orthorhombic ordered Ba0.5Sr0.5TiO3 (space group No. 25), +2.4% uniaxial strain parallel to [001]; SCAN (remark: doubtful); harmonic mean of the directional hole effective masses: 1.247 mₑ
monoclinic Al4B3P7 (space group No. 8), +1% (001) biaxial strain; PBE+D3 (remark: doubtful); harmonic mean of the directional hole effective masses: 0.343 mₑ
cubic Cs2LiIrC6N6 (space group No. 225), +2.4% (001) biaxial strain; mBJ (remark: doubtful); harmonic mean of the directional hole effective masses: 2.496 mₑ
wurtzite zinc selenide; GGA-PBE; harmonic mean of the directional hole effective masses: 0.268 mₑ; vs lab value: ZnSe (zincblende, F-43m): hole mass = 0.6 m_e
orthorhombic ordered Mg0.25Zn0.75O (space group No. 38), -3.6% (010) biaxial strain; GGA-PBEsol; harmonic mean of the directional hole effective masses: 0.623 mₑ; total energy per atom referenced to zero strain: 21.99 meV/atom; mean in-plane normal stress in the tension-positive convention: -7.960 GPa
In2BAl2N5 (space group R3m); DFT-LDA; harmonic mean of the directional hole effective masses: 0.558 mₑ
zinc-blende Si0.5Ge0.5 (space group No. 216); r²SCAN; harmonic mean of the directional hole effective masses: 0.157 mₑ; shear modulus (VRH average): 64.29 GPa; Hill Young's modulus EH: 154.0 GPa; elastic stiffness c11: 149.0 GPa; elastic stiffness c12: 52.75 GPa
rock-salt barium oxide (space group No. 225), 1 GPa; DFT-LDA; harmonic mean of the directional hole effective masses: 0.897 mₑ
Ag2LiCl2Br (space group P3m1), +3% biaxial strain in the (0001) plane; GGA-PBEsol (remark: doubtful); harmonic mean of the directional hole effective masses: 1.368 mₑ
rhombohedral ordered Ge0.75Si0.25O2 (space group No. 148); PBE+D3; harmonic mean of the directional hole effective masses: 0.805 mₑ
tetragonal ordered Hf0.25Zr0.5Ti0.25O2 (space group No. 82); GGA-PBE; harmonic mean of the directional hole effective masses: 1.671 mₑ
rhombohedral Li2MnV3O8 (space group No. 160), 4 GPa; GGA-PBE (remark: doubtful: the gap is so narrow that the bands may be inverted); harmonic mean of the directional hole effective masses: 2.183 mₑ
trigonal Ge2Ga2O5 (space group No. 164); r2SCAN+rVV10; harmonic mean of the directional hole effective masses: 1.165 mₑ
orthorhombic YScIn2N4 (space group No. 25), -0.8% uniaxial strain parallel to [100]; GGA-PBE (remark: doubtful); harmonic mean of the directional hole effective masses: 0.596 mₑ
cubic TiNiSi (space group No. 216); r²SCAN; harmonic mean of the directional hole effective masses: 1.023 mₑ; shear modulus (VRH average): 105.0 GPa; Hill Young's modulus EH: 261.3 GPa; elastic stiffness c11: 295.0 GPa; elastic stiffness c12: 108.6 GPa
YCl3 (space group R-3), at 1 GPa; rSCAN; harmonic mean of the directional hole effective masses: 1.200 mₑ
cubic ordered Cd0.5Zn0.5Ga2O4 (space group No. 216), +2.4% uniaxial strain parallel to [110]; SCAN (remark: doubtful); harmonic mean of the directional hole effective masses: 1.043 mₑ
rhombohedral ordered GaP0.4As0.4Sb0.2 (space group No. 160); LAK; harmonic mean of the directional hole effective masses: 0.200 mₑ
orthorhombic In2SnO5 (space group No. 62); GGA-PBE; harmonic mean of the directional hole effective masses: 1.387 mₑ
monoclinic InAl2As3 (space group No. 8); GGA-PBE; harmonic mean of the directional hole effective masses: 0.203 mₑ
O-form phosphorus pentoxide; GGA-PBEsol (remark: doubtful); harmonic mean of the directional hole effective masses: 5.977 mₑ
rhombohedral ordered AlAs0.5Sb0.5 (space group No. 160); GGA-PBEsol; harmonic mean of the directional hole effective masses: 0.191 mₑ
rhombohedral tribarium tungstate (Ba3WO6) (space group No. 148); WC (remark: doubtful); harmonic mean of the directional hole effective masses: 3.745 mₑ
alpha-molybdenum ditelluride, +3.6% strain along [1-100], no Poisson relaxation; vdW-DF-cx; harmonic mean of the directional hole effective masses: 1.176 mₑ; total energy per atom referenced to zero strain: 13.10 meV/atom; σ (uniaxial, tension positive): 4.403 GPa